DFT results

At the LAK on r2SCAN geometries level, the Fd-3m germanium host with tellurium impurities at 3.12% occupancy of the Ge site (1.4×10²¹ cm⁻³) (periodic neutral impurities, r2SCAN lattice of the undoped host, spin-orbit coupling neglected, conduction band minimum taken at the L point) (remark: not checked against measurements) shows an E$_{F}$ − E$_{C}$ (rigid-band approximation, undoped host at the same electron concentration) of 0.629 eV and a density of states at the Fermi energy for a rigid-band model of the pristine host with equal electron density of 1.2e+22 per eV per cm³.

At the rev-vdW-DF2 level, F$_{2}$ on clean C54-TiSi$_{2}$(001) (coverage 0.64 per nm², reacted: split into 2 × F (on Ti), 1 F-F bond opened) (remark: the thin slab distorts; the surface is metastable, as it has a lower form) shows a shortest bond length between an F atom of the adsorbate and an Ti atom of the surface of 1.81 Å.